amorphous oxide with a metal composition of In:Ga:Zn = 1:4:1, In atom (bonded to 6 O; 3.79 Å from the defect) at interstitial H (charge -1; as H on metal; nearest metals In at 1.9 Å, In at 2.0 Å, Zn at 2.8 Å, In at 2.9 Å and Ga at 3.2 Å) by r2SCAN (remark: not checked against measurements; a learned potential made the glass; usually not the lowest form at this charge; without the cell's charged background, about 0.2 eV higher per unit of positive charge; with the core hole its sign may differ) => In 1s BE shift (initial state only) vs. mean In BE of the defect-free film -0.39 eV, In 1s binding energy shift without final-state effects, relative to the same atom in the absence of the defect -0.10 eV
amorphous InGaZnO4 generated with a cooling rate of 270 K/ps, Zn atom (bonded to 3 O and 1 H; to 4 O without the defect; 1.83 Å from the defect) at an O vacancy holding two H (charge 0; as two H on metals; the missing O was bonded to 1 In, 1 Ga and 2 Zn; nearest metals Ga at 1.9 Å, Zn at 2.1 Å, Zn at 3.1 Å, In at 3.3 Å and In at 3.4 Å) by r2SCAN (remark: such values missed their lab check; a learned potential made the glass; includes a lasting rearrangement of the glass) => ⁶⁷Zn quadrupolar coupling constant C_Q -22.1 MHz, electric field gradient asymmetry parameter 0.89
bare Ru(0001), C atom (bonded to H, 2 C and Ru, and to Ru of the surface; one of 2 alike) of intact adsorbed RuCp2, coverage 0.99 per nm² by r2SCAN+rVV10 (remark: partly dissociated, with a bond stretched by over 18%; at best metastable, as a reacted form is lower) => C-H bond distance 1.19 Å, shortest C-C bond distance 1.44 Å, longest C–C bond length 1.48 Å, C-Ru bond distance 2.52 Å, carbon–ruthenium bond distance to the surface 2.13 Å, Δz above the uppermost heavy atom of the adsorbate-free surface 2.0 Å
the gas-phase ion-pair formation e⁻ + Fe(NO)2 → Fe(NO)⁺ + NO⁻ + e⁻ by ωB97M-V//ωB97X-D3(BJ) (remark: not checked against measurements; spin-contaminated) => thermodynamic threshold (T = 0 K) 9.35 eV
cubic Y2O3 (Ia-3), F on O's site next to F on O's site, in its lowest form at each charge by DD-r2SCAN (remark: not checked against measurements) => lowest eigenvalue of the elastic dipole tensor in charge state 0 (positive for lattice expansion) 3.6 eV, intermediate principal elastic dipole component, charge 0 (sign convention: positive = expansive) 5.2 eV, highest principal component of the elastic dipole tensor, P_max (charge state 0, positive for expansion of the host) 6.1 eV
TiSi (titanium monosilicide) (No. 62), freestanding (001) thin film (t = 0.5 nm), 8 atomic layers thick, each surface Si/Ti-terminated and cut 1.13 Å above the underlying Si/Ti layer, T = 300 K, current in the [010] direction by PBEsol on rescaled r2SCAN geometries (remark: not checked against measurements) => conductance per unit width in the ballistic limit (Fermi energy shifted by -0.2 eV) 4.20 G₀/nm, conductance per unit width in the ballistic limit (Fermi energy shifted by -0.1 eV) 4.84 G₀/nm, conductance per unit width in the ballistic limit (Fermi energy shifted by +0.1 eV) 4.94 G₀/nm, conductance per unit width in the ballistic limit (Fermi energy shifted by +0.2 eV) 4.52 G₀/nm
elementary step Mo(OH)* + * → MoO* + H* on Mo3Si(110) with Si termination by rev-vdW-DF2 (remark: the barrier may be too low, as DFT didn't follow the whole path) => O-H bond length in the transition state (breaking bond) 1.37 Å, ν_imag of the transition state (magnitude, slab frozen) 1452 cm⁻¹, net charge on the adsorbate at the saddle point (Bader partitioning) 0.12 e, ZPE correction to the forward barrier -0.13 eV
Al at the Σ7 (111) twist grain boundary in fcc Cu, substituting on the most open Cu site, one solute atom per 1.16 nm² by r2SCAN (remark: this method missed its lab check) => solute segregation energy, referenced to a substitutional site in bulk Cu (negative values favour segregation) -0.01 eV
an interstitial N2 molecule in amorphous In-Ga-Zn oxide (In:Ga:Zn = 5:1:3), Fermi level at the conduction band minimum, against N2 gas by HSE06 (relaxed in HSE06) (remark: a learned potential made the glass; not checked against measurements; without dispersion) => SD of E_f over sites next to voids (q = 0) 0.56 eV
*NHNH → *NHN + *H over Ir(211) by optB88-vdW//rev-vdW-DF2 (remark: not checked against measurements) => ΔE of reaction with adsorbates at infinite separation -0.09 eV
amorphous oxide with a metal composition of In:Ga:Zn = 2:1:1, Zn atom (bonded to 4 O and 1 H; to 5 O without the defect; 2.16 Å from the defect) at an O vacancy holding one H (charge +1; as H on metal; the missing O was bonded to 2 In, 1 Ga and 1 Zn; nearest metals In at 2.1 Å, Zn at 2.2 Å, In at 2.2 Å, Ga at 2.5 Å and Zn at 3.0 Å) by r2SCAN (remark: such values missed their lab check; a learned potential made the glass) => ⁶⁷Zn quadrupolar coupling constant C_Q 23.8 MHz, electric field gradient asymmetry parameter 0.44
Ge-Ge bond oxidation by aqueous peracetic acid (Ge cluster model GeF3-GeH3), multistep oxidation in 1 M etchant with 3 extra explicit solvent waters by ωB97M-V/SMD//B3LYP-D4 (remark: this method missed its lab check) => Gibbs free energy of association of the separated reactants into the reactant complex at 25 °C 26.1 kJ mol⁻¹, free energy of the first transition state (Ge–O bond formation, Ge–Ge bond breaking and hydrogen transfer) with respect to the isolated reactants at 25 °C 32.9 kJ mol⁻¹, Gibbs energy of the first intermediate relative to the separated reactants (with the bond broken and nothing in its place, 25 °C) 10.0 kJ/mol, Gibbs free energy of the second intermediate (bond cleaved, nothing in its place) relative to the separated reactants at 25 °C 11.7 kJ mol⁻¹, Gibbs energy of the third intermediate relative to the separated reactants (with the bond broken and nothing in its place, 25 °C) 4.5 kJ/mol, Gibbs energy of the fourth transition state relative to the separated reactants (Ge-O forms, Ge-O breaks, O-O breaks and H transfer, 25 °C) 78.0 kJ/mol